Simulation summary

- BaZrF6 in Cmme, (110) surface, 6.3 Å film: MACE-MPA-0+D3(BJ) (machine-learned potential) surface energy 0.49 J/m^2
- Ca₂Pd₃ (110) in #64, slab thickness = 9.4 Å: r²SCAN+rVV10 surface energy 1.38 J/m^2
- VCr3 in Cmcm, (001) surface, 8.1 Å film: DFT (LDA) (remark: doubtful: it includes the strain energy of another functional's geometry) surface energy 3.56 J/m^2
- Au₆Ag₅Ge (010) in #12, slab thickness = 13.0 Å: hybrid DFT (HSE06) (remark: doubtful: it includes the strain energy of another functional's geometry) surface energy 0.92 J/m^2